{"formula": "Zn₁₀W₃O₁₆", "sg": "P3", "case": "non-spin-polarized", "xc": "DFT-r2SCAN", "average volume per atom [Å³/atom]": 12.6}
{"formula": "LuIrO₄", "sg": "P2₁/c", "xc": "DFT-r2SCAN", "average volume per atom [Å³/atom]": 11.7}
{"formula": "Bi2Sb2TeSe5", "sg": "Pm", "xc": "r2SCAN+rVV10", "bulk elastic modulus [GPa]": 33}
{"formula": "CuRh2O3", "sg": "P3m1", "xc": "r2SCAN+U", "density [g/cm^3]": 7.36, "DOS at E_F [per eV per atom]": 0.289}
{"formula": "NbVO₅", "sg": "I4̄", "xc": "DFT-r2SCAN", "shear modulus of elasticity [GPa]": 30, "Young's modulus [GPa]": 74}
{"formula": "W₄B", "sg": "Imm2", "xc": "DFT-r2SCAN", "E_f [eV atom⁻¹]": -0.12}
{"formula": "ZrSiO₄", "sg": "I4₁/amd", "measured": "density = 4500 kg/m³ (zircon)", "xc": "DFT-r2SCAN", "density [g/cm^3]": 4.63, "decomposition energy ΔE_d (compound minus competing phases) [meV per atom]": -41, "E_coh per atom [eV atom⁻¹]": 7.02}
{"formula": "(110)-oriented MgMn₂B₄ surface", "sg": "Immm", "xc": "DFT-r2SCAN", "surface formation energy [J/m^2]": 2.12}
{"formula": "VSCl", "sg": "Cc", "xc": "r2SCAN+rVV10", "net spin moment [μB/atom]": 0.67}
{"formula": "CoNi₂Ge₂", "sg": "C2/m", "xc": "DFT-r2SCAN", "remark": "the magnetic order is undecided", "net spin moment [μB/atom]": 0.37}
{"formula": "CaBr₂F₈", "sg": "P4/mcc", "xc": "r2SCAN+rVV10", "average volume per atom [Å³/atom]": 16.7}
{"formula": "Mg5Rh(CN2)6", "sg": "C2/m", "xc": "DFT-r2SCAN", "density [g/cm^3]": 2.95, "E_coh per atom [eV atom⁻¹]": 5.43}